Simulation summary

H-terminated Si0.5Ge0.5(100)-(2×1) with one H per dimer atom, etch step H(g) → H (on the site's neighbour Si), with the surface's Ge-Si parted (the first reaction of H• near the Si-Si back bond of (*GeH)(*Si)2SiH), near the site: one Si that starts bonded to Si at 2.35, Ge at 2.38, Ge at 2.40 and Ge at 2.41 Å, 1.22 nm² cell by r2SCAN+rVV10 (remark: one random arrangement of the alloy) => shift in the cell's outward dipole moment in the adsorbed-product state, referenced to the surface before the step -0.07 e Å
Ge(100)-(2×1), with one F on each dimer atom, etch step (*Ge)GeF3 + H2O(g) → *GeH + GeF3(OH)(g) (H2O breaking the last Ge-Ge back bond; once the site has reacted with 2 F2), 1.28 nm² cell by r2SCAN+rVV10 (remark: other bonds change too; the saddle covers only a later part of the step) => difference in outward supercell dipole between the transition state and the starting surface (TS minus surface) 0.61 e Å, Hirshfeld partial charge on the reacting oxygen in the transition state -0.17 e, Hirshfeld partial charge on the reacting hydrogen in the transition state 0.06 e
(100) silicon with a 2×1 dimer reconstruction and every dimer atom singly F-terminated, etch step (*Si)2SnF2 → the surface without it + SnF2(g) (SnF2 leaving; once the site has reacted with 1 F2; Sn in place of the reacting Si atom), 1.18 nm² supercell by r2SCAN+rVV10 => shift in the out-of-plane dipole per cell relative to the pre-step surface (positive toward vacuum, after reaction and loss of any volatile product) 0.26 e Å
β-Si3N4(0001) surface with 6.0 NH2 groups and 6.0 NH groups per nm², etch step (*N)2(*NH)Si(CH3) + HF(g) + H2O(g) → (*N)2SiF(CH3)···*NH2 + H2O(g) (HF adding across the Si-N back bond (to *NH), with H2O as the proton's relay), 1.50 nm² supercell by r2SCAN+rVV10 => shift in the out-of-plane dipole per cell relative to the pre-step surface (positive toward vacuum, after reaction and loss of any volatile product) -0.15 e Å